MACE-MPA-0 (machine-learned potential) predicts that Ti₂Ni₂GeSi in P2₁/m has a ΔEf of -0.8 eV/atom. DFT-r2SCAN gives P_C (next to 4 Si) in NbSi₄C₅ in Cm (1 in every 25 substituted) (remark: doubtful: it includes the strain energy of another functional's geometry) a substitutional energy of 1.1 eV. DFT-r2SCAN gives Cu substituting for Pt in ZrPtSi2 in Pmn21 (1 in 8) (remark: doubtful: it includes the strain energy of another functional's geometry) a substitutional energy of 1.6 eV. DFT-PBEsol gives Zn_Al in Fe₂AlO₄ spinel (1 in every 4 substituted) an average DOS within approximately ±0.4 eV of the Fermi level of 0.517 states/eV per atom, a spin polarisation in the vicinity of the Fermi level of -88.98 %, a total spin moment ms of the cell of 21 μ_B and a largest atomic spin magnetic moment of 3.720 μ_B.